First-principles data

* aqueous oxidation of the Ge-Si bond of GeH2-Si on an edge of a ten-atom cage cut from silicon and capped with H, as on a (100) face, with Si elsewhere (a cluster model of SiGe) by H2O2, stepwise oxidation mechanism, 3 additional explicit waters, etchant concentration 1 mol/L: ωB97M-V/SMD//B3LYP-D4 (remark: this method missed its lab check) ΔG of the reactant complex vs. separated reactants (25 °C) 26.1 kJ mol⁻¹, ΔG of the pre-cleavage intermediate measured from the separated reactants at 25 °C 99.6 kJ mol⁻¹, Gibbs energy of the second transition state relative to the separated reactants (Ge-O forms, Ge-Si breaks, O-O breaks and H transfer, 25 °C) 132.6 kJ/mol, G(product complex) − G(separated reactants) at 25 °C -374.3 kJ mol⁻¹
* aqueous reaction of water with the SiCN model cluster SiF3-N(CH3)SiH3 that breaks the Si–N bond, microsolvated by 3 additional waters, in pure water, associative channel: LC-ωPBE-D3(BJ)/SMD//B3LYP-D4 (remark: this method missed its lab check) ΔG of the reactant complex vs. separated reactants (25 °C) 25.1 kJ mol⁻¹, first transition-state free energy referenced to the reactants at infinite separation (silicon–oxygen bond formation, 25 °C) 41.1 kJ mol⁻¹, Gibbs energy change from the separated reactants to the first intermediate (adduct) at 25 °C 10.7 kJ mol⁻¹, G(TS2) − G(separated reactants) for H transfer at 25 °C 39.0 kJ mol⁻¹, free energy of intermediate 2 (an adduct) with respect to the isolated reactants at 25 °C -25.7 kJ mol⁻¹, G(product complex) − G(separated reactants) at 25 °C -65.1 kJ mol⁻¹
* the aqueous cleavage of the Ga-O bond of GaCl2(H2O)-OGa(OH)2(H2O) (a cluster model of Ga2O3) by H2O2 (keeping its O-O bond), 3 further explicit waters, etchant at 1 mol/L, a path on which the metal first binds the new group: r2SCAN-D4/SMD//B3LYP-D4 (remark: this method missed its lab check; includes the metal's uptake of water; the metal may hold too few waters; forms with a further bridge, which can be much lower, were left out) ΔG of the reactant complex vs. separated reactants (25 °C) -15.4 kJ mol⁻¹, ΔG_TS1 referenced to the separate reactants (Ga–O bond making and H transfer, T = 25 °C) -1.2 kJ mol⁻¹, Gibbs free energy change from the separated reactants to the bond-intact intermediate bearing a new non-water ligand on the metal center at 25 °C -16.6 kJ mol⁻¹, free energy of the second transition state (Ga–O bond breaking) relative to the isolated reactants at 25 °C 16.6 kJ mol⁻¹, G(product complex) − G(separated reactants) at 25 °C -3.5 kJ mol⁻¹
* H3PO4-mediated Si–N bond breaking with H3O⁺ participation in the Si(NH2)2F-N(SiH3)2 cluster model of SiN_x in aqueous media, associative reaction path, 1 M etchant as a preformed complex, 3 added explicit waters: r2SCAN-D4/SMD//B3LYP-D4 (remark: this method missed its lab check) ΔG of the reactant complex vs. separated reactants (25 °C) -3.3 kJ mol⁻¹, Gibbs energy change from the separated reactants to the first intermediate (adduct) at 25 °C -30.8 kJ mol⁻¹, G(TS2) − G(separated reactants) for H transfer at 25 °C -30.0 kJ mol⁻¹, free energy of intermediate 2 (an adduct) with respect to the isolated reactants at 25 °C -65.9 kJ mol⁻¹, Gibbs energy ΔG at 25 °C of the third intermediate (an adduct) referenced to infinitely separated reactants -83.8 kJ mol⁻¹, ΔG(INT4) vs. separated reactants (adduct, 25 °C) -84.6 kJ mol⁻¹
* the aqueous cleavage of the Si-N bond of Si(NHSiH3)2(NH2)-NH2 (a cluster model of silicon nitride) by two HF, 3 further explicit waters, etchant at 1 mol/L, its parts already together, associative path: LC-ωPBE-D3(BJ)/SMD//B3LYP-D4 (remark: this method missed its lab check) ΔG of the reactant complex vs. separated reactants (25 °C) -15.7 kJ mol⁻¹, ΔG_TS1 referenced to the separate reactants (Si–F bond making and H transfer, T = 25 °C) 5.8 kJ mol⁻¹, Gibbs energy change from the separated reactants to the first intermediate (adduct) at 25 °C -42.3 kJ mol⁻¹, TS2 free energy vs. free reactants (2 H transfers, 25 °C) -46.4 kJ mol⁻¹, free energy of intermediate 2 (an adduct) with respect to the isolated reactants at 25 °C -75.4 kJ mol⁻¹, Gibbs free energy change from the isolated reactants to transition state 3 (silicon–nitrogen bond scission) at 25 °C -35.7 kJ mol⁻¹
* the aqueous cleavage of the Si-O bond of Si(CH3)2(OH)-OH (a cluster model of a low-k organosilicate) by water, 3 further explicit waters, in pure water, associative path: LC-ωPBE-D3(BJ)/SMD//B3LYP-D4 (remark: this method missed its lab check) ΔG of the reactant complex vs. separated reactants (25 °C) 12.9 kJ mol⁻¹, ΔG‡(TS1) relative to separated reactants (Si–O formation + 3 H transfers, 25 °C) 128.3 kJ mol⁻¹, Gibbs energy change from the separated reactants to the first intermediate (adduct) at 25 °C 122.0 kJ mol⁻¹, free energy of intermediate 2 (an adduct) with respect to the isolated reactants at 25 °C 137.9 kJ mol⁻¹, Gibbs energy ΔG at 25 °C of the third intermediate (an adduct) referenced to infinitely separated reactants 123.1 kJ mol⁻¹, Gibbs energy of the fourth transition state relative to the separated reactants, Si-O breaks and 3 H transfers, 25 °C 127.6 kJ mol⁻¹
* aqueous cleavage of the Si-O bond of Si(OH)3-OCH3 (a cluster model of deposited SiO2) by water (helped by H3PO4), 3 additional explicit water molecules, 1 M etchant, associative mechanism: PBE0-D3(BJ)/SMD//B3LYP-D4 (remark: this method missed its lab check) ΔG of the reactant complex vs. separated reactants (25 °C) 12.2 kJ mol⁻¹, ΔG_TS1 referenced to the separate reactants (Si–O bond making and H transfer, T = 25 °C) 65.2 kJ mol⁻¹, free energy ΔG of the reaction intermediate referenced to infinitely separated reactants (adduct, 25 °C) 65.8 kJ mol⁻¹, G(product complex) − G(separated reactants) at 25 °C 9.8 kJ mol⁻¹
* the aqueous cleavage of the Si-H bond of Si(OH)-H on an edge of a ten-atom cage cut from silicon and capped with H, as on a (100) face (a cluster model of silicon) by acid hydrolysis with H3O⁺, 3 further explicit waters, etchant at 1 mol/L, direct path with no adduct: PBE0-D3(BJ)/SMD//B3LYP-D4 (remark: this method missed its lab check; probably too high, as the hydronium must stay beside the bond) ΔG of the reactant complex vs. separated reactants (25 °C) 19.4 kJ mol⁻¹, G(TS) − ΣG(isolated reactants) at 25 °C for Si–O formation and Si–H scission with H transfer 111.6 kJ mol⁻¹, G(product complex) − G(separated reactants) at 25 °C -34.0 kJ mol⁻¹
* reaction of the OH⁻ anion with In(OH)2(H2O)–AsH2 (model compound for InAs) that cleaves the In–As linkage in water, no extra explicit H2O, [etchant] = 1 M, hydrolytic pathway: r2SCAN-D4/SMD//B3LYP-D4 (remark: this method missed its lab check; includes the metal's uptake of water; the metal may hold too few waters; with so few waters the separated reactants lie too high, so the etchant seems too reactive) ΔG of the reactant complex vs. separated reactants (25 °C) -82.2 kJ mol⁻¹, free energy of activation for step 1 (In-As bond rupture with In-O bond formation) relative to the separate reactants at 25 °C 19.7 kJ mol⁻¹, free energy of intermediate INT relative to the separated reactants, cleaved bond and no new ligand other than water on the metal, 25 °C 17.8 kJ mol⁻¹, G(TS2) − G(separated reactants) for H transfer at 25 °C 11.9 kJ mol⁻¹, G(product complex) − G(separated reactants) at 25 °C -32.5 kJ mol⁻¹
* Si–H hydrolysis step for Si(SiH3)2(OH)-H in water, facilitated by NH3 (silicon cluster model), 3 additional explicit water molecules, 1 M etchant, associative mechanism: ωB97M-V/SMD//B3LYP-D4 (remark: this method missed its lab check) ΔG of the reactant complex vs. separated reactants (25 °C) 19.6 kJ mol⁻¹, ΔG_TS1 referenced to the separate reactants (Si–O bond making and H transfer, T = 25 °C) 46.9 kJ mol⁻¹, Gibbs energy change from the separated reactants to the first intermediate (adduct) at 25 °C 42.8 kJ mol⁻¹, ΔG(separated reactants → Int2) at 25 °C, with the bond cleaved and a new substituent on the central atom 64.0 kJ mol⁻¹, G(product complex) − G(separated reactants) at 25 °C -49.2 kJ mol⁻¹
* hydrolytic Nb–N bond cleavage with H3O⁺ in acidic aqueous solution (oxidised niobium nitride surface modelled as a NbO(OH)2-NHNbO(OH)2 cluster), with 3 extra water molecules treated explicitly, 1 mol L⁻¹ etchant, via hydrolysis: LC-ωPBE-D3(BJ)/SMD//B3LYP-D4 (remark: this method missed its lab check; includes the metal's uptake of water; the metal may hold too few waters; forms with a further bridge, which can be much lower, were left out) ΔG of the reactant complex vs. separated reactants (25 °C) -79.2 kJ mol⁻¹, Gibbs free energy of activation for Nb–N bond cleavage at 25 °C relative to the separated reactants -52.4 kJ mol⁻¹, G(product complex) − G(separated reactants) at 25 °C -132.1 kJ mol⁻¹
* aqueous cleavage of the Si-O bond of Si(OH)3-OAs(OH)2 (a cluster model of arsenic-doped oxide) by OH⁻ with N(CH3)4⁺, associative reaction path, 1 M etchant as a preformed complex, 3 added explicit waters: ωB97M-V/C-PCM//B3LYP-D4 (remark: this method missed its lab check) ΔG of the reactant complex vs. separated reactants (25 °C) -44.1 kJ mol⁻¹, ΔG_TS1 referenced to the separate reactants (Si–O bond making and H transfer, T = 25 °C) 13.4 kJ mol⁻¹, free energy ΔG of the reaction intermediate referenced to infinitely separated reactants (adduct, 25 °C) -12.3 kJ mol⁻¹, free energy of the second transition state (Si–O bond breaking) relative to the isolated reactants at 25 °C -0.8 kJ mol⁻¹, G(product complex) − G(separated reactants) at 25 °C -40.8 kJ mol⁻¹
* aqueous oxidation of the Ge-Ge bond of GeH3-GeH3 (a cluster model of germanium) by ClO⁻, concerted oxidation with 3 additional explicit waters, etchant concentration 1 mol L⁻¹: ωB97M-V/C-PCM//B3LYP-D4 (remark: this method missed its lab check) ΔG of the reactant complex vs. separated reactants (25 °C) 43.2 kJ mol⁻¹, Gibbs energy of the transition state relative to the separated reactants (2 Ge-O bonds form, Ge-Ge breaks and O-Cl breaks, 25 °C) 122.3 kJ/mol, G(product complex) − G(separated reactants) at 25 °C -303.0 kJ mol⁻¹
* the aqueous cleavage of the Ge-H bond of GeH2(GeH3)-H (a cluster model of germanium) by F⁻ with NH4⁺, 3 further explicit waters, etchant at 1 mol/L, its parts already together, direct path with no adduct: ωB97M-V/C-PCM//B3LYP-D4 (remark: this method missed its lab check) ΔG of the reactant complex vs. separated reactants (25 °C) 42.9 kJ mol⁻¹, G(TS) − ΣG(isolated reactants) at 25 °C for Ge–F formation and Ge–H scission with H transfer 153.8 kJ mol⁻¹, G(product complex) − G(separated reactants) at 25 °C 43.3 kJ mol⁻¹
* the aqueous cleavage of the Si-N bond of Si(OH)3-NHSiH3 (a cluster model of silicon nitride) by HF, 1 further explicit water, etchant at 1 mol/L, associative path: r2SCAN-D4/SMD//B3LYP-D4 (remark: this method missed its lab check) ΔG of the reactant complex vs. separated reactants (25 °C) 16.6 kJ mol⁻¹, first transition-state free energy referenced to the reactants at infinite separation (silicon–fluorine bond formation, 25 °C) 55.7 kJ mol⁻¹, free energy ΔG of the reaction intermediate referenced to infinitely separated reactants (adduct, 25 °C) -19.6 kJ mol⁻¹, free energy of the second transition state (Si–N bond breaking) relative to the isolated reactants at 25 °C -16.5 kJ mol⁻¹, G(product complex) − G(separated reactants) at 25 °C -45.0 kJ mol⁻¹
* reaction in water of the HF2⁻ anion with the silicon nitride model compound Si(OH)3-NHSi(NH2)3 to break the Si–N bond, 3 additional explicit water molecules, 1 M etchant, associative mechanism: ωB97M-V/SMD//B3LYP-D4 (remark: this method missed its lab check) ΔG of the reactant complex vs. separated reactants (25 °C) -4.6 kJ mol⁻¹, first transition-state free energy referenced to the reactants at infinite separation (silicon–fluorine bond formation, 25 °C) 53.0 kJ mol⁻¹, free energy ΔG of the reaction intermediate referenced to infinitely separated reactants (adduct, 25 °C) -6.1 kJ mol⁻¹, G(product complex) − G(separated reactants) at 25 °C -29.1 kJ mol⁻¹